Calculated properties

According to r2SCAN ΔSCF on r2SCAN+rVV10 geometries, a surface Hf atom (bonded to 6 O, and to F of the adsorbate; 3.7 Å below the adsorbate-free surface's top heavy atom) beside intact adsorbed MoF6 on amorphous HfO2 with 6.7 F per nm² (coverage 0.84 per nm²) (remark: its lab check passed, but had no case like this; one small patch, and a learned potential made the glass; the surface is metastable, as it has a lower form; a bond of the surface opens; less sure for a transition metal in a compound) has a Hf 4f7/2 BE shift from the substrate signal of 0.29 eV, an initial-state term of ΔE_B(Hf 4f7/2) relative to the substrate line of 0.22 eV and a final-state (screening) contribution to the Hf 4f7/2 binding energy shift from the substrate line of 0.07 eV.